DFT results

Q: What does rev-vdW-DF2 give for alpha-C2Y ((001)-plane biaxial strain: -1%)?
A: The density of electronic states g(E) within roughly 0.2 eV on either side of the Fermi level is 0.256 states/eV per atom, the average vF is 9.308 10⁵ m/s, the strain-induced change in total energy is 2.401 meV atom⁻¹ and the mean in-plane normal stress in the tension-positive convention is -2.837 GPa.

Task: estimate the WC result for CuLiPt2 [Pmmm, No. 47].
Answer: density of electronic states g(E) within roughly 0.2 eV on either side of the Fermi level 0.716 states/eV per atom and average vF 4.190 10⁵ m/s

Task: estimate the vdW-DF-cx result for CuFe2V [I-4m2, No. 119] (keeping the VCuPd2 lattice) (remark: doubtful).
Answer: density of electronic states g(E) within roughly 0.2 eV on either side of the Fermi level 0.926 states/eV per atom, average vF 2.268 10⁵ m/s, spin polarization around the Fermi energy -57.81 % and maximum spin magnetic moment on a single atom 2.289 Bohr magnetons

Q: What does r2SCAN give for BaPt3 [R-3m, No. 166] (-4.5% axial strain in the [11-20] direction)?
A: The density of electronic states g(E) within roughly 0.2 eV on either side of the Fermi level is 0.532 states/eV per atom, the average vF is 5.736 10⁵ m/s, the strain-induced change in total energy is 36.03 meV atom⁻¹ and the stress along the uniaxial loading direction (positive for tension) is -10.53 GPa.

Task: estimate the r2SCAN result for BMg2Pt4Zn2 [I4/mmm, No. 139].
Answer: density of electronic states g(E) within roughly 0.2 eV on either side of the Fermi level 0.280 states/eV per atom

Task: estimate the r2SCAN result for AsGaHf4N2 [P-6m2, No. 187].
Answer: density of electronic states g(E) within roughly 0.2 eV on either side of the Fermi level 0.305 states/eV per atom

Task: estimate the HSE06 result for Hf3N3Ta [R3m, No. 160] (keeping the Hf3ZrN3 lattice).
Answer: density of electronic states g(E) within roughly 0.2 eV on either side of the Fermi level 0.251 states/eV per atom

Task: estimate the SCAN result for Al2CoCu [P4/mmm, No. 123] (keeping the TiCuAl2 lattice).
Answer: density of electronic states g(E) within roughly 0.2 eV on either side of the Fermi level 0.326 states/eV per atom, average vF 6.616 10⁵ m/s, spin polarization around the Fermi energy -29.48 % and maximum spin magnetic moment on a single atom 1.365 Bohr magnetons

Task: estimate the LAK result for NiPtV6 [Pm-3, No. 200].
Answer: density of electronic states g(E) within roughly 0.2 eV on either side of the Fermi level 1.252 states/eV per atom

Task: estimate the PBEsol result for AlHfNSc2 [P4/mmm, No. 123].
Answer: density of electronic states g(E) within roughly 0.2 eV on either side of the Fermi level 0.489 states/eV per atom, G_Hill 91.62 GPa, Hill-averaged Young's modulus 223.3 GPa, C11 253.1 GPa, C12 47.86 GPa and C13 72.84 GPa

Task: estimate the HSE06 result for InN2Ti4Zn [P-6m2, No. 187] (-2% axial strain in the [1-100] direction).
Answer: density of electronic states g(E) within roughly 0.2 eV on either side of the Fermi level 0.358 states/eV per atom, strain-induced change in total energy 4.721 meV atom⁻¹ and stress along the uniaxial loading direction (positive for tension) -5.133 GPa

Q: What does vdW-DF3-opt1 give for MgPd2Sc3 [P4/mmm, No. 123]?
A: The density of electronic states g(E) within roughly 0.2 eV on either side of the Fermi level is 0.743 states/eV per atom.

Task: estimate the LDA result for AgCuHfNi [Pmmm, No. 47] (keeping the HfRhNiCu lattice).
Answer: density of electronic states g(E) within roughly 0.2 eV on either side of the Fermi level 1.201 states/eV per atom, average vF 2.575 10⁵ m/s and maximum spin magnetic moment on a single atom 0.000 Bohr magnetons

Q: What does HSE06 give for BNi2 [I4/mcm, No. 140] (-1.2% axial strain in the [001] direction)?
A: The density of electronic states g(E) within roughly 0.2 eV on either side of the Fermi level is 0.383 states/eV per atom, the strain-induced change in total energy is 1.240 meV atom⁻¹ and the stress along the uniaxial loading direction (positive for tension) is -3.405 GPa.

Task: estimate the LDA result for Pd2Ta [Immm, No. 71].
Answer: density of electronic states g(E) within roughly 0.2 eV on either side of the Fermi level 0.560 states/eV per atom and average vF 5.554 10⁵ m/s

Q: What does OFR2 give for AlGa2InP4 [C2/m, No. 12]?
A: The density of electronic states g(E) within roughly 0.2 eV on either side of the Fermi level is 0.330 states/eV per atom.

Q: What does HSE06 give for Ba2O6TaTi [Fm-3m, No. 225]?
A: The density of electronic states g(E) within roughly 0.2 eV on either side of the Fermi level is 0.169 states/eV per atom.

Q: What does PBEsol give for NiPd4 [I4/mmm, No. 139] (+2% axial strain in the [110] direction)?
A: The density of electronic states g(E) within roughly 0.2 eV on either side of the Fermi level is 1.645 states/eV per atom, the spin polarization around the Fermi energy is -39.56 %, the maximum spin magnetic moment on a single atom is 0.910 Bohr magnetons, the strain-induced change in total energy is 2.264 meV atom⁻¹ and the stress along the uniaxial loading direction (positive for tension) is 2.522 GPa.

Task: estimate the LDA result for Sb2TeY3 [P-3m1, No. 164].
Answer: density of electronic states g(E) within roughly 0.2 eV on either side of the Fermi level 0.298 states/eV per atom, G_Hill 41.61 GPa, Hill-averaged Young's modulus 104.1 GPa, C11 123.0 GPa, C12 34.93 GPa and C13 52.23 GPa

Q: What does HSE06 give for CSi3Sn4 [P3m1, No. 156] ((0001)-plane biaxial strain: +1.5%)?
A: The density of electronic states g(E) within roughly 0.2 eV on either side of the Fermi level is 0.072 states/eV per atom, the strain-induced change in total energy is 5.309 meV atom⁻¹ and the mean in-plane normal stress in the tension-positive convention is 2.288 GPa.

Q: What does HSE06 give for AuCuRhY [Pmmm, No. 47] (keeping the YRhAuAg lattice)?
A: The density of electronic states g(E) within roughly 0.2 eV on either side of the Fermi level is 0.108 states/eV per atom.

Task: estimate the r2SCAN result for CuInPd2 [P4/mmm, No. 123].
Answer: density of electronic states g(E) within roughly 0.2 eV on either side of the Fermi level 0.214 states/eV per atom, average vF 6.696 10⁵ m/s, polarization-averaged intraband plasma energy 5.061 eV, basal-plane Drude plasma energy ħω_p 4.421 eV, ωp ∥ c 6.146 eV and orientationally averaged ρλ figure of merit 17.13 10⁻¹⁶ Ω m²

Q: What does HSE06 give for AuBa2CuO4 [P4/mmm, No. 123] ((100)-plane biaxial strain: -2%)?
A: The density of electronic states g(E) within roughly 0.2 eV on either side of the Fermi level is 0.254 states/eV per atom, the spin polarization around the Fermi energy is -73.01 % and the mean in-plane normal stress in the tension-positive convention is -2.498 GPa.

Q: What does r2SCAN-L give for CGeSi [P3m1, No. 156]?
A: The density of electronic states g(E) within roughly 0.2 eV on either side of the Fermi level is 0.183 states/eV per atom.